DFT results

G0W0+BSE predicts that MgGeO₃ (space group R32) (constrained to the MgSiO₃ lattice) has a refractive index at λ = 589 nm from the Bethe–Salpeter equation of 1.823. In experiments on unstrained MgGeO3 (phase not stated), the refractive index is 1.755 (at 589 nm, middle principal value).
HSE06+BSE predicts that rocksalt ZnO (space group Fm-3m) has a refractive index at λ = 589 nm from the Bethe–Salpeter equation of 2.227. In the lab, ZnO (wurtzite, P63mc) shows a refractive index of 2.029 (300 K, one of two principal indices).
HSE06+BSE gives ordered Ca₂Si₀.₅Ge₀.₅O₄ (space group F222) a refractive index at λ = 589 nm from the Bethe–Salpeter equation of 1.839.
HSE06+BSE gives ilmenite-type ZnGeO₃ (space group R-3) a refractive index at λ = 589 nm from the Bethe–Salpeter equation of 1.992.
HSE06+BSE predicts that double perovskite LuBa₂SbO₆ has a refractive index at λ = 589 nm from the Bethe–Salpeter equation of 2.092.
HSE06+BSE predicts that wurtzite AlN (space group P63mc) (+1% uniaxial strain along [0001]) has a refractive index at λ = 589 nm from the Bethe–Salpeter equation of 2.212. Measurements on unstrained AlN (wurtzite, P63mc) find a refractive index of 2.2 (300 K).
G0W0+BSE predicts that Al₂O₃ (space group R-3) has a refractive index at λ = 589 nm from the Bethe–Salpeter equation of 1.742. In the lab, Al2O3 (sapphire, R-3c) shows a refractive index of 1.762 (mean index).
HSE06+BSE predicts that Al₂B₃N₅ (space group R3m) has a refractive index at λ = 589 nm from the Bethe–Salpeter equation of 2.146.
HSE06+BSE predicts that MgK₂Cl₂I₂ (space group I4/mmm) has a refractive index at λ = 589 nm from the Bethe–Salpeter equation of 1.957.
HSE06+BSE gives ordered Mg₀.₅Cd₀.₅S (space group R3m) (-0.75% equibiaxial strain in (0001)) a refractive index at λ = 589 nm from the Bethe–Salpeter equation of 2.472.
HSE06+BSE gives ThMg₂S₄ (space group Cmmm) a refractive index at λ = 589 nm from the Bethe–Salpeter equation of 2.656.
HSE06+BSE predicts that Mg₆GeO₈ (space group Fm-3m) has a refractive index at λ = 589 nm from the Bethe–Salpeter equation of 1.822.
HSE06+BSE gives Ga₂Si₂O₇ (space group C2/m) (constrained to the In₂Si₂O₇ lattice) a refractive index at λ = 589 nm from the Bethe–Salpeter equation of 1.928.
HSE06+BSE gives SrMg₃O₄ (space group Cmmm) a refractive index at λ = 589 nm from the Bethe–Salpeter equation of 1.949.
G0W0+BSE gives SnSiO4 (space group Cmmm) (at 5 GPa) a refractive index at λ = 589 nm from the Bethe–Salpeter equation of 1.860.
HSE06+BSE predicts that LaBiGa2O6 (space group R3) has a refractive index at λ = 589 nm from the Bethe–Salpeter equation of 2.405.
HSE06+BSE gives ringwoodite (Mg₂SiO₄) (-3.6% equibiaxial strain in (001)) a refractive index at λ = 589 nm from the Bethe–Salpeter equation of 1.754. In experiments on unstrained Mg2SiO4 (forsterite), the refractive index is 1.67 (at 589 nm, single value for birefringent crystal).
HSE06+BSE predicts that ordered Sc₀.₂₅In₀.₂₅Ga₀.₅N (space group Cm) (constrained to the ScInAl₂N₄ lattice) has a refractive index at λ = 589 nm from the Bethe–Salpeter equation of 2.889.
HSE06+BSE gives Zn₂MgS₃ (space group R3m) a refractive index at λ = 589 nm from the Bethe–Salpeter equation of 2.426.
HSE06+BSE predicts that La₂MgSiO₆ (space group R-3) has a refractive index at λ = 589 nm from the Bethe–Salpeter equation of 2.141.
HSE06+BSE gives Al₂SSe₂ (space group Cc) (+2% equibiaxial strain in (010)) a refractive index at λ = 589 nm from the Bethe–Salpeter equation of 2.548.
HSE06+BSE predicts that zinc-blende GaN (space group F-43m) has a refractive index at λ = 589 nm from the Bethe–Salpeter equation of 2.511. In experiments on it, the refractive index is 2.3 (zinc blende, infrared).
HSE06+BSE predicts that AlCsO₂ (space group I4₁/amd) has a refractive index at λ = 589 nm from the Bethe–Salpeter equation of 1.846.
G0W0+BSE predicts that BaB₂SiS₆ (space group P1) has a refractive index at λ = 589 nm from the Bethe–Salpeter equation of 2.462.